Simulation summary

PBE predicts that SiGe2N4 in Pm has a density of 4.544 g/cm³, a mean distance to the nearest neighbour of 1.795 Å, a lattice constant a of 7.957 Å, a lattice constant b of 3.047 Å, a lattice constant c of 7.967 Å and a β of the conventional cell of 119.8 °.
HSE06 predicts that MnGeS2 in C2/m (-1.5% biaxial strain in the (001) plane, other dimensions held) has a largest spin moment on one atom of 4.434 μB.